DFT results

At the HSE06 level, Pt₃Rh (space group Fmmm) shows a calculated band gap of 0.00 eV. According to LDA, Al₅Cu₂Ru₃ (space group P2/m) has a calculated band gap of 0.00 eV. According to mTASK, As₃Li₄PSr₄ (space group Pm) has a calculated band gap of 2.55 eV. According to r²SCAN, Ge₃RuSr (space group P6₃/mmc) has a calculated band gap of 0.00 eV. At the LDA level, AlBiGeSr₂ (space group P2₁/m) shows a calculated band gap of 0.00 eV. At the HISS+SOC level, SbSc₂ (space group P4/nmm) shows a calculated band gap of 0.00 eV. According to HSE06, SrAg3Ga2 (space group C2/m) has a calculated band gap of 0.00 eV. At the r²SCAN+D3(BJ) level, Nb₂PdTe₆ (space group C2/m) shows a calculated band gap of 0.00 eV. According to HSE06, the (110) surface plane of Hf₂Mg₂Ti (space group I4/mmm) (6.4 Å film) has a calculated band gap of 0.00 eV. At the LDA level, the (100) surface plane of AuNaO₂ (space group Cmcm) (9.0 Å film) shows a calculated band gap of 0.52 eV. At the HISS level, the (112̄0) surface plane of AlHfNiPd (space group P6̄m2) (10.4 Å film) shows a calculated band gap of 0.00 eV. At the r²SCANh level, beta-O₇Si₂Y₂ shows a calculated band gap of 6.31 eV.